Simulation summary

Task: estimate the DFT (r2SCAN) result for the (100) face of lanthanum copper oxide (LaCu7O12) in No. 204 (terminated by half a plane of O, with LaCu3O4 beneath, from the bulk band edges).
Answer: ionization potential (IP) 5.96 eV

Q: What does r2SCAN+rVV10 give for NbSe2I2 in No. 12?
A: The Se–Se nearest-neighbor distance is 2.29 angstrom, the dNN(Nb–Se) is 2.62 angstrom and the dNN(Nb–I) is 2.98 angstrom.

Q: What does r2SCAN with HSE06 band edges give for a vacancy on the P sublattice in SnZnAsP in No. 24 (remark: further charges may be stable)?
A: The no-phonon line energy for hole trapping by the defect in charge state -1 is 0.70 eV, the dFC (hole capture, initial charge state -1) is 0.15 eV, the mean phonon energy ħω for hole capture at q = -1 is 17 meV, the Huang–Rhys factor (lower bound) for hole capture in the -1 charge state is 8.7, the classical activation energy for non-radiative capture of a hole by the defect with charge -1 is 0.52 eV and the PL peak position for radiative hole capture by the -1 charge state is 0.55 eV.

Q: What does DFT (r2SCAN) give for a neutral Ti vacancy in TiAuAl in P63/mmc (Ti-rich)?
A: The ΔEf is 1.39 eV.